Simulation summary

With DFT (PBEsol), we obtain for B2 CuZn (remark: without LO-TO splitting) an ω_max(Γ) of 211 cm⁻¹.

With SevenNet-0 (machine-learned potential), we obtain for SrAu3Pb (P4/nmm, #129) (remark: without LO-TO splitting) an ω_max(Γ) of 157 cm⁻¹.

Calculations on HfSnSe4 (P-3m1) (-1% biaxial strain in the (0001) plane) with r²SCAN+D3(BJ) (remark: without LO-TO splitting) yield an ω_max(Γ) of 269 cm⁻¹.

Calculations on Ta5W4Al (P4/mmm, #123) with DFT (PBEsol) (remark: without LO-TO splitting) yield an ω_max(Γ) of 322 cm⁻¹.

Calculations on CrTa4NbGe6 (P2/m, #10) with DFT (PBEsol) (remark: without LO-TO splitting) yield an ω_max(Γ) of 270 cm⁻¹.

With PET-OMat-S (machine-learned potential), we obtain for YNiIn (P63/mmc) (remark: without LO-TO splitting) an ω_max(Γ) of 189 cm⁻¹.

With DFT (PBEsol), we obtain for SrAl6Zn4 (P-6m2, #187) (remark: without LO-TO splitting) an ω_max(Γ) of 310 cm⁻¹.

Calculations on Ta4V3 (P6/mmm, #191) with PET-MAD-S 1.6 (machine-learned potential) (remark: without LO-TO splitting) yield an ω_max(Γ) of 252 cm⁻¹.